Within HSE, MnTe (Cmc21) (+2.4% biaxial strain in the (100) plane) is found to have a highest phonon frequency at q = 0 for the cell used in the calculation of 182.5 1/cm, a largest on-site spin moment of 4.638 μB, a ΔE vs. the undeformed cell of 6.570 meV/atom and a direction-averaged in-plane stress σip (positive for tension) of 1.368 GPa. When unstrained MnTe (NiAs type, P63/mmc) is measured, the ordered moment is 5 μB (for Mn).

Within r²SCAN, magnesium antimonide (MgSb2) (No. 98) is found to have a highest phonon frequency at q = 0 for the cell used in the calculation of 243.4 1/cm.

Within HSE, manganese mercury chloride (MnHgCl2) (No. 12) (+0.8% (010) biaxial strain) (remark: doubtful: it relaxed to a cell whose proportions differ from the given one's by over 8%) is found to have a highest phonon frequency at q = 0 for the cell used in the calculation of 264.8 1/cm, a largest on-site spin moment of 4.623 μB, a ΔE vs. the undeformed cell of 0.202 meV/atom and a direction-averaged in-plane stress σip (positive for tension) of 0.135 GPa.

Within r2SCAN+D3(BJ), magnesium cadmium aluminum oxide (MgCdAl4O8) (No. 216) is found to have a highest phonon frequency at q = 0 for the cell used in the calculation of 845.3 1/cm and a mixing energy relative to CdAl2O4 and MgAl2O4 in the Fd-3m structure of 17.13 meV/atom.